First-principles data

A Zn atom (neighbours O at 1.94, 1.98, 2.00, 2.20 and 2.27 Å; H at 1.79 Å; nearest metal Ga at 2.88 Å; 1.79 Å from the defect) at interstitial H (charge 0; as H on metal; nearest metals Zn at 1.8 Å, Zn at 1.8 Å, Zn at 2.8 Å, Ga at 3.1 Å and Ga at 3.1 Å) in amorphous InGaZnO4 of low density (5.53 g/cm³) was studied in LAK on r²SCAN geometries (remark: a learned potential made the glass; the structure isn't a minimum in HSE06; the isotropic part lacks core polarization; this form is never the stable one in HSE06), where its ⁶⁷Zn isotropic hyperfine parameter A_iso equals -55.9 MHz, its ⁶⁷Zn hyperfine coupling A_xx (smallest-magnitude principal value) equals -41.1 MHz, its intermediate-magnitude principal component of the zinc-67 hyperfine interaction equals -49.1 MHz and its largest-magnitude principal value of the ⁶⁷Zn hyperfine tensor equals -77.6 MHz.